{"formula": "In₃Hf₄O₁₂", "sg": "R3", "xc": "r2SCAN meta-GGA", "modulus of rigidity (G) [GPa]": 71, "Young modulus [GPa]": 190}
{"formula": "CdSe0.3125Te0.6875/InSb on CdSe0.3125Te0.6875(110)", "xc": "HSE06 + spin-orbit coupling", "hole barrier from CdSe₀.₃₁₂₅Te₀.₆₈₇₅ into InSb [eV]": -1.01, "calculated band gap Eg of CdSe₀.₃₁₂₅Te₀.₆₈₇₅ [eV]": 1.13}
{"formula": "NaCl(110)/KHoS₂(101̄4) interface, lattice match 2", "xc": "r²SCAN+rVV10", "ideal work of separation [J m-2]": 0.514, "minimum distance across the interface d_min [angstrom]": 2.77, "interface dipole potential [eV]": -0.0467}
{"formula": "interface between Ti₅Si₃ and CdSe(0001)", "xc": "r2SCAN meta-GGA", "interface energy E_int [J m-2]": -0.273}
{"formula": "Pm-3m LaPd3(110) on F-43m BAs(110)", "xc": "r²SCAN+rVV10 with HSE06 band edges", "remark": "this method failed a lab check: a barrier's change between two metals on one substrate", "ΦBn [eV]": 1.42, "ΦBp [eV]": 0.339}
{"formula": "Ti3W2B4", "sg": "Immm", "xc": "r2SCAN meta-GGA", "calculated band-gap energy [eV]": 0.0}
{"formula": "TlInTeO₆", "sg": "P321", "xc": "r2SCAN meta-GGA", "modulus of rigidity (G) [GPa]": 55, "Young modulus [GPa]": 148}
{"formula": "LiI(110) deposited on ZnSnAs₂(110), lattice match 2", "xc": "r²SCAN+rVV10 with HSE06 band edges", "hole barrier from LiI into ZnSnAs₂ [eV]": -1.53, "electron barrier from ZnSnAs₂ into LiI [eV]": 2.79}